Simulation summary

- NbCuSe2 (P63mc): DFT-HSE06 (remark: doubtful) computed smallest direct gap 1.554 eV